First-principles data

[SevenNet-0 (machine-learned potential)] W₅Mo₂ (Fmmm, orthorhombic): bulk modulus B_0 = 290 GPa
[MACE-MPA-0 (machine-learned potential)] MnCoTi2O6 (R3) (remark: not the ground state): bulk modulus B_0 = 147 GPa
[SevenNet-l3i5 (machine-learned potential)] CdHg₃Zn₂Se₆ (P3m1, trigonal): bulk modulus B_0 = 46 GPa
[PET-OMat-S (machine-learned potential)] K₄CuAs₂ (R-3m, rhombohedral): bulk modulus B_0 = 15 GPa
[PBE+D3(BJ)] HfO₂ (P-3m1, trigonal): bulk modulus B_0 = 69 GPa [experiment: HfO2 (PbCl2 type, Pnma): bulk modulus 340 GPa]
[PET-OMAD-S+D3(BJ) (machine-learned potential)] Mg₃Bi₂S₂Cl₈ (C2/m, monoclinic): bulk modulus B_0 = 36 GPa
[rigid-ion Morse (force field)] cubic BaTiO₃: bulk modulus B_0 = 163 GPa [experiment: bulk modulus 200 GPa (cubic perovskite)]
[PET-MAD-S 1.6 (machine-learned potential)] SnGe₅N₈ (F-43m, cubic): bulk modulus B_0 = 222 GPa